Simulation summary

Q: What does HSE06 on r2SCAN+rVV10 geometries give for Gd impurity replacing Zr at the 180° DW on (100) in the polar o-phase (Pca2_1) of ZrO₂ (tetragonal motif maintained across the boundary, polar layers not offset, defect with charge -1 at (0, 0, 0) in the paraelectric parent cell, 51 Å² of boundary per defect) (remark: not checked against measurements; the fixed cell favours places midway through a step; uncorrected for its images' field, which can attract the wall)?
A: The trapping energy of the defect at the domain wall, positive if attractive is 0.089 eV.

Q: What does LDA on r2SCAN+rVV10 geometries give for polar orthorhombic Pca2₁ ZrO₂ with an O vacancy at the 180° domain wall on (010) (tetragonal mode in phase across the wall, in-register polar layers, 0 charge state, defect position (0.25, 0.25, 0.25) in nonpolar parent cell units, O site of coordination number 4, one defect every 54 Å² of wall) (remark: not checked against measurements)?
A: The trapping energy of the defect at the domain wall, positive if attractive is -0.020 eV and the absolute difference in defect energy between the two domains is 0.001 eV.

Task: estimate the r2SCAN on r2SCAN+rVV10 geometries result for an Sr_Hf–V_O pair at the 180° domain wall lying in the (100) plane of the polar o-phase (Pca2₁) of Hf₀.₅Zr₀.₅O₂ (opposite tetragonal pattern in the two domains, no polar-layer offset, cation species alternating plane by plane along [001], defect complex of charge 0 at fractional coordinates (0, 0, 0) and (0.25, -0.25, 0.25) of the nonpolar parent phase, 3-fold oxygen site, one complex per 51 Å² of wall) (remark: not checked against measurements; the wall slides freely from some places).
Answer: trapping energy of the defect at the domain wall, positive if attractive 1.287 eV

Q: What does r2SCAN on r2SCAN+rVV10 geometries give for Mn in place of Ti paired with a vacancy of O at the 180° domain wall on (100) in tetragonal BaTiO3 (with a and b clamped to SrTiO3, charge 0, defect at (0.5, 0.5, 0.5) and (0.5, 0.5, 0) of the non-polar parent's cell, one defect per 65 Å² of wall) (remark: not checked against measurements; one structure has almost no gap; the defect partly reverses its neighbours)?
A: The trapping energy of the defect at the domain wall, positive if attractive is 0.053 eV and the absolute difference in defect energy between the two domains is 0.001 eV.